CsTlLi₂Br₄ [I4̄2m] / SOGGA / vt (polycrystal): 1.243 km s⁻¹ / elastic-constant Debye temperature TD: 130.3 K
ordered Ga₀.₂Al₀.₈Sb₀.₄As₀.₆ [I4̄m2] / GGA-PBEsol / vt (polycrystal): 2.860 km s⁻¹ / elastic-constant Debye temperature TD: 323.1 K
ZnGa₂Po₄ [Aem2] / PET-MAD-S 1.6 (machine-learned potential) / vt (polycrystal): 1.505 km s⁻¹ / elastic-constant Debye temperature TD: 155.4 K
ScAlO₃ [P2₁/m] / GAM / vt (polycrystal): 4.766 km s⁻¹ / elastic-constant Debye temperature TD: 686.1 K; vs experiment: ScAlO3 (Pnma): transverse speed of sound = 4.86 km/s (polycrystal, bulk density 4.15 g/cm3)
TaCr₄Al₃ [P4/mmm] / r²SCAN / vt (polycrystal): 3.857 km s⁻¹ / elastic-constant Debye temperature TD: 522.0 K
TiS₂ [Pa3̄] / GFN1-xTB (tight binding) / vt (polycrystal): 4.150 km s⁻¹ / elastic-constant Debye temperature TD: 537.0 K; vs experiment: TiS2 (P-3m1): Debye temperature = 234 K (powder, calorimetric, from T^3 term, counting one atom per formula unit, low-temperature heat capacity)
MnCo₃Ga₄ [P4/mmm] / GGA-PBEsol / vt (polycrystal): 2.971 km s⁻¹ / elastic-constant Debye temperature TD: 434.6 K
MgCu₂SiS₂Se₂ [C2] / GGA-PBEsol / vt (polycrystal): 2.519 km s⁻¹ / elastic-constant Debye temperature TD: 311.0 K
ZrPt₂In [P4₂/mmc] / PET-OMAD-S (machine-learned potential) / vt (polycrystal): 1.486 km s⁻¹ / elastic-constant Debye temperature TD: 191.1 K
CaMg₂S₃ [C2/m] / PET-OMAD-S (machine-learned potential) / vt (polycrystal): 4.065 km s⁻¹ / elastic-constant Debye temperature TD: 502.4 K
CaLaFe₄Ge₄ [P4/mmm] / GGA-PBEsol / vt (polycrystal): 2.719 km s⁻¹ / elastic-constant Debye temperature TD: 356.2 K
TaMoCo₅Pt [P1] / PET-OMat-S (machine-learned potential) / vt (polycrystal): 3.047 km s⁻¹ / elastic-constant Debye temperature TD: 436.1 K
SrLa₂Al₂Ge₄ [P1], P1 order / PET-MAD-S 1.6 (machine-learned potential) / vt (polycrystal): 2.309 km s⁻¹ / elastic-constant Debye temperature TD: 267.1 K
NbPt₂ [Immm] / r²SCAN / vt (polycrystal): 2.601 km s⁻¹ / elastic-constant Debye temperature TD: 345.0 K
KTlCdSnTe₄ [I222] / GGA-PBEsol / vt (polycrystal): 1.456 km s⁻¹ / elastic-constant Debye temperature TD: 151.7 K
PtPd₃ [Cmmm] / GGA-PBEsol / vt (polycrystal): 2.080 km s⁻¹ / elastic-constant Debye temperature TD: 285.5 K